Calculated properties

We ran rMS-RPBEl on 3R-calcium digermanide in No. 166 and found that its density of states within about 0.2 eV of the Fermi level is 0.172 states/eV per atom and its mean Fermi velocity is 4.370 10⁵ m/s.
When Sc2ZrO in P63/mmc is calculated with DFT-HSE06, the density of states within about 0.2 eV of the Fermi level is 0.612 states/eV per atom.
When the (110) surface plane of ScZn3Zr2 in No. 123 (9.3 Å film) is calculated with vdW-DF, the density of states within about 0.2 eV of the Fermi level is 1.012 states/eV per atom.
We ran DFT-r2SCAN on the (100) surface plane of NiPRh in No. 129 (5.2 Å film) and found that its density of states within about 0.2 eV of the Fermi level is 0.503 states/eV per atom.
When the (001) surface of TiNb2 in Cmcm (7.1 Å film) is calculated with DFT-r2SCAN, the density of states within about 0.2 eV of the Fermi level is 1.250 states/eV per atom.
When the (110) surface plane of Cu2GaTi3 in No. 123 (7.9 Å film) is calculated with DFT-r2SCAN, the density of states within about 0.2 eV of the Fermi level is 1.207 states/eV per atom.
When the (001) surface plane of rock-salt yttrium monoselenide (8.5 Å film) is calculated with DFT-r2SCAN, the density of states within about 0.2 eV of the Fermi level is 0.379 states/eV per atom.
We ran rev-vdW-DF2 on the (110) surface plane of TeY5 in No. 123 (13.4 Å film) and found that its density of states within about 0.2 eV of the Fermi level is 1.519 states/eV per atom.
When the (100) surface plane of AgCu in No. 129 (8.5 Å film) is calculated with DFT-r2SCAN, the density of states within about 0.2 eV of the Fermi level is 0.294 states/eV per atom.
When the (100) surface plane of GaIrSc in No. 62 (9.5 Å film) is calculated with optB86b-vdW, the density of states within about 0.2 eV of the Fermi level is 0.652 states/eV per atom.
We ran DFT-PBEsol on the (110) surface plane of Co4GaSc5 in No. 123 (6.6 Å film) and found that its density of states within about 0.2 eV of the Fermi level is 0.885 states/eV per atom and its largest spin moment on one atom is 0.000 μB.
When the (110) surface plane of Ag5Al2 in No. 139 (8.7 Å film) is calculated with DFT-r2SCAN, the density of states within about 0.2 eV of the Fermi level is 0.272 states/eV per atom.
We ran DFT-r2SCAN on alpha′-Ag3In and found that its density of states within about 0.2 eV of the Fermi level is 0.290 states/eV per atom and its mean Fermi velocity is 12.68 10⁵ m/s.
When the (001) surface plane of FeIr2Ni8 in No. 12 (10.9 Å film) is calculated with DFT-HSE06 (remark: doubtful: the run may have ended in a false, metastable or unconverged electronic or spin state), the density of states within about 0.2 eV of the Fermi level is 0.219 states/eV per atom and the spin polarisation near the Fermi level is 7.56 %.
We ran DFT-r2SCAN on the (10-10) surface of FeCoNi2 in P-3m1 (4.3 Å film) and found that its density of states within about 0.2 eV of the Fermi level is 1.005 states/eV per atom, its spin polarisation near the Fermi level is -69.53 % and its largest spin moment on one atom is 2.957 μB.
When the (11-20) surface plane of CuGeTi in No. 186 (6.1 Å film) is calculated with r2SCAN+SOC, the density of states within about 0.2 eV of the Fermi level is 0.738 states/eV per atom.